First-principles data

Task: estimate the GGA-PBEsol result for CaHF (calcium hydride fluoride) in #26.
Answer: energy of mixing ΔE_mix (reference states: CaF2 and CaH2, both in space group Pnma) 26.98 meV per atom